{"compound": "β-(AlₓGa₁₋ₓ)₂O₃ (x = 0.125)/β-Ga₂O₃ heterojunction, coherently strained to (001)-oriented β-Al₀.₂₅Ga₁.₇₅O₃", "method": "a dielectric-dependent hybrid + spin-orbit coupling", "conduction band lineup (β-Ga₂O₃ measured from β-Al₀.₂₅Ga₁.₇₅O₃) [eV]": -0.181, "computed bandgap of β-Al₀.₂₅Ga₁.₇₅O₃ [eV]": 5.30, "computed bandgap of β-Ga₂O₃ [eV]": 5.10}
{"compound": "Al0.3125Ga0.6875As0.6875Sb0.3125/AlAs on GaAs(001)", "method": "HSE06 + spin-orbit coupling", "conduction band lineup (AlAs measured from Al₀.₃₁₂₅Ga₀.₆₈₇₅As₀.₆₈₇₅Sb₀.₃₁₂₅) [eV]": -0.258, "valence band lineup (Al₀.₃₁₂₅Ga₀.₆₈₇₅As₀.₆₈₇₅Sb₀.₃₁₂₅ measured from AlAs) [eV]": 0.930, "computed bandgap of Al₀.₃₁₂₅Ga₀.₆₈₇₅As₀.₆₈₇₅Sb₀.₃₁₂₅ [eV]": 1.30, "computed bandgap of AlAs [eV]": 1.97}
{"compound": "Ba₀.₅Ca₀.₅Zr₀.₇₅Sn₀.₂₅O₃/SrHfₓTi₁₋ₓO₃ (x = 0.25) heterojunction, coherently strained to (001)-oriented LaScO₃", "method": "a dielectric-dependent hybrid + spin-orbit coupling", "remark": "this method failed a lab check: barrier for electrons", "conduction band lineup (SrHf₀.₂₅Ti₀.₇₅O₃ measured from Ba₀.₅Ca₀.₅Zr₀.₇₅Sn₀.₂₅O₃) [eV]": -1.77}
{"compound": "In₀.₂₅Al₀.₁₈₇₅Ga₀.₅₆₂₅As/In₀.₁₈₇₅Al₀.₂₅Ga₀.₅₆₂₅As₀.₇₅Sb₀.₂₅ heterojunction, coherently strained to (001)-oriented GaAs", "method": "HSE06 + spin-orbit coupling", "conduction band lineup (In₀.₁₈₇₅Al₀.₂₅Ga₀.₅₆₂₅As₀.₇₅Sb₀.₂₅ measured from In₀.₂₅Al₀.₁₈₇₅Ga₀.₅₆₂₅As) [eV]": 0.161, "valence band lineup (In₀.₂₅Al₀.₁₈₇₅Ga₀.₅₆₂₅As measured from In₀.₁₈₇₅Al₀.₂₅Ga₀.₅₆₂₅As₀.₇₅Sb₀.₂₅) [eV]": -0.341, "computed bandgap of In₀.₂₅Al₀.₁₈₇₅Ga₀.₅₆₂₅As [eV]": 1.26, "computed bandgap of In₀.₁₈₇₅Al₀.₂₅Ga₀.₅₆₂₅As₀.₇₅Sb₀.₂₅ [eV]": 1.08}
{"compound": "InₓGa₁₋ₓAs (x = 0.875)/In₀.₅Al₀.₅As₀.₆₈₇₅Sb₀.₃₁₂₅ heterojunction, coherently strained to (001)-oriented GaSb", "method": "HSE06 + spin-orbit coupling", "conduction band lineup (In₀.₅Al₀.₅As₀.₆₈₇₅Sb₀.₃₁₂₅ measured from In₀.₈₇₅Ga₀.₁₂₅As) [eV]": 0.732, "valence band lineup (In₀.₈₇₅Ga₀.₁₂₅As measured from In₀.₅Al₀.₅As₀.₆₈₇₅Sb₀.₃₁₂₅) [eV]": -0.0597, "computed bandgap of In₀.₈₇₅Ga₀.₁₂₅As [eV]": 0.218, "computed bandgap of In₀.₅Al₀.₅As₀.₆₈₇₅Sb₀.₃₁₂₅ [eV]": 0.891}
{"compound": "Si/Si₁₋ₓGeₓ (x = 0.84375) heterojunction, coherently strained to (001)-oriented Si₀.₆₈₇₅Ge₀.₃₁₂₅", "method": "HSE06 + spin-orbit coupling", "conduction band lineup (Si₀.₁₅₆₂₅Ge₀.₈₄₃₇₅ measured from Si) [eV]": 0.510, "valence band lineup (Si measured from Si₀.₁₅₆₂₅Ge₀.₈₄₃₇₅) [eV]": -0.724, "computed bandgap of Si [eV]": 0.918, "computed bandgap of Si₀.₁₅₆₂₅Ge₀.₈₄₃₇₅ [eV]": 0.704}
{"compound": "InAs₁₋ₓSbₓ (x = 0.0625)/AlAs₁₋ₓSbₓ (x = 0.875) heterojunction, coherently strained to (001)-oriented AlAs₀.₁₂₅Sb₀.₈₇₅", "method": "HSE06 + spin-orbit coupling", "conduction band lineup (AlAs₀.₁₂₅Sb₀.₈₇₅ measured from InAs₀.₉₃₇₅Sb₀.₀₆₂₅) [eV]": 1.37, "valence band lineup (InAs₀.₉₃₇₅Sb₀.₀₆₂₅ measured from AlAs₀.₁₂₅Sb₀.₈₇₅) [eV]": -0.0615, "computed bandgap of InAs₀.₉₃₇₅Sb₀.₀₆₂₅ [eV]": 0.209, "computed bandgap of AlAs₀.₁₂₅Sb₀.₈₇₅ [eV]": 1.52}
{"compound": "InAs₁₋ₓPₓ (x = 0.3125)/GaAs₀.₀₆₂₅P₀.₁₈₇₅Sb₀.₇₅ heterojunction, coherently strained to (001)-oriented InP", "method": "HSE06 + spin-orbit coupling", "conduction band lineup (GaAs₀.₀₆₂₅P₀.₁₈₇₅Sb₀.₇₅ measured from InAs₀.₆₈₇₅P₀.₃₁₂₅) [eV]": 0.700, "valence band lineup (InAs₀.₆₈₇₅P₀.₃₁₂₅ measured from GaAs₀.₀₆₂₅P₀.₁₈₇₅Sb₀.₇₅) [eV]": -0.567, "computed bandgap of InAs₀.₆₈₇₅P₀.₃₁₂₅ [eV]": 0.631, "computed bandgap of GaAs₀.₀₆₂₅P₀.₁₈₇₅Sb₀.₇₅ [eV]": 0.764}
{"compound": "Al0.0625Ga0.9375N/Al0.6875Ga0.3125N on GaN(10−10)", "method": "HSE06 + spin-orbit coupling", "conduction band lineup (Al₀.₆₈₇₅Ga₀.₃₁₂₅N measured from Al₀.₀₆₂₅Ga₀.₉₃₇₅N) [eV]": 0.628, "computed bandgap of Al₀.₀₆₂₅Ga₀.₉₃₇₅N [eV]": 3.32, "computed bandgap of Al₀.₆₈₇₅Ga₀.₃₁₂₅N [eV]": 4.28}
{"compound": "GaAs/In0.0625Al0.3125Ga0.625As on In0.125Al0.875As(001)", "method": "HSE06 + spin-orbit coupling", "conduction band lineup (In₀.₀₆₂₅Al₀.₃₁₂₅Ga₀.₆₂₅As measured from GaAs) [eV]": 0.197, "valence band lineup (GaAs measured from In₀.₀₆₂₅Al₀.₃₁₂₅Ga₀.₆₂₅As) [eV]": 0.206, "computed bandgap of GaAs [eV]": 1.14, "computed bandgap of In₀.₀₆₂₅Al₀.₃₁₂₅Ga₀.₆₂₅As [eV]": 1.54}
{"compound": "Zn0.3125Cd0.6875Se/Zn0.0625Mg0.9375Se on InP(001)", "method": "HSE06 + spin-orbit coupling", "conduction band lineup (Zn₀.₀₆₂₅Mg₀.₉₃₇₅Se measured from Zn₀.₃₁₂₅Cd₀.₆₈₇₅Se) [eV]": 0.993, "valence band lineup (Zn₀.₃₁₂₅Cd₀.₆₈₇₅Se measured from Zn₀.₀₆₂₅Mg₀.₉₃₇₅Se) [eV]": 0.849, "computed bandgap of Zn₀.₃₁₂₅Cd₀.₆₈₇₅Se [eV]": 1.56, "computed bandgap of Zn₀.₀₆₂₅Mg₀.₉₃₇₅Se [eV]": 3.40}
{"compound": "In0.25Ga0.75As0.625Sb0.375/In0.125Ga0.875As0.875Sb0.125 on InP(001)", "method": "HSE06 + spin-orbit coupling", "conduction band lineup (In₀.₁₂₅Ga₀.₈₇₅As₀.₈₇₅Sb₀.₁₂₅ measured from In₀.₂₅Ga₀.₇₅As₀.₆₂₅Sb₀.₃₇₅) [eV]": -0.111, "valence band lineup (In₀.₂₅Ga₀.₇₅As₀.₆₂₅Sb₀.₃₇₅ measured from In₀.₁₂₅Ga₀.₈₇₅As₀.₈₇₅Sb₀.₁₂₅) [eV]": 0.189, "computed bandgap of In₀.₂₅Ga₀.₇₅As₀.₆₂₅Sb₀.₃₇₅ [eV]": 0.496, "computed bandgap of In₀.₁₂₅Ga₀.₈₇₅As₀.₈₇₅Sb₀.₁₂₅ [eV]": 0.574}